First-principles data

- Al4TeSe2S (Pm): PET-MAD-S 1.6+D3(BJ) (machine-learned potential) mean atomic volume 25.9 Å³ per atom
- ZrTaGa (Imma): PET-OMAD-S (machine-learned potential) mean atomic volume 18.4 Å³ per atom